Computed values

crystal & space group & case & theory & result \\
\hline
Mg$_{2}$La$_{3}$In$_{4}$(010) & No. 12 & t$_{film}$ = 7.4 Å & HSE06 & DOS near E$_{F}$ (about ±0.2 eV) 0.736 states/eV per atom \\
TiMoN$_{2}$ & No. 164 & - & r2SCAN & DOS near E$_{F}$ (about ±0.2 eV) 0.331 states/eV per atom; ⟨v$_{F}$⟩ 3.427 10⁵ m/s \\
YbFeGe & No. 12 & - & HISS & DOS near E$_{F}$ (about ±0.2 eV) 0.365 states/eV per atom; spin polarisation near the Fermi level 6.26 %; largest on-site spin moment 2.955 μ_B \\
Sc3As2S & Immm & - & AM05 & DOS near E$_{F}$ (about ±0.2 eV) 0.303 states/eV per atom \\
Ni$_{3}$GaTe$_{2}$ & No. 194 & free-standing 2D crystal, 2-layer & rVV10 & DOS near E$_{F}$ (about ±0.2 eV) 0.689 states/eV per atom \\
YPt$_{2}$Cu$_{2}$(100) & No. 139 & t$_{film}$ = 7.5 Å & mTASK & DOS near E$_{F}$ (about ±0.2 eV) 0.284 states/eV per atom \\
Nb$_{5}$Ga$_{3}$ & - & slab model of the (101) surface, ≈11 Å thick, Nb → W substitution at the outermost Nb sites & PBEsol & DOS near E$_{F}$ (about ±0.2 eV) 0.824 states/eV per atom \\
LaScPt2Zn & I-4m2 & (100) surface, 8.1 Å film & PBEsol & DOS near E$_{F}$ (about ±0.2 eV) 0.763 states/eV per atom \\
Zr2IrZn & P21/m & (010) surface, 6.5 Å film & r2SCAN & DOS near E$_{F}$ (about ±0.2 eV) 0.702 states/eV per atom \\
Sr2In3Bi2 & C2/m & (110) surface, 9.5 Å film & TM & DOS near E$_{F}$ (about ±0.2 eV) 0.442 states/eV per atom \\
MgZr2Au3 & - & (101) film, about 12 Å thick ({301} on the underlying tetragonal axes), with Cu for the outermost Au & HSE06 & DOS near E$_{F}$ (about ±0.2 eV) 0.607 states/eV per atom \\
NaZrS$_{2}$ & No. 166 & - & TM & DOS near E$_{F}$ (about ±0.2 eV) 0.415 states/eV per atom; ⟨v$_{F}$⟩ 4.905 10⁵ m/s \\
ScGa & Cmcm & (100) surface, 4.0 Å film & r2SCAN & DOS near E$_{F}$ (about ±0.2 eV) 1.467 states/eV per atom \\
Zr$_{2}$TiMoSe$_{8}$ & No. 12 & free-standing 2D crystal, 2-layer & HSE06 & DOS near E$_{F}$ (about ±0.2 eV) 0.393 states/eV per atom \\
Pt5Ag & P4/mmm & - & r2SCAN & DOS near E$_{F}$ (about ±0.2 eV) 1.340 states/eV per atom \\
Mo3N2 & R-3c & - & BEEF-vdW & DOS near E$_{F}$ (about ±0.2 eV) 0.591 states/eV per atom \\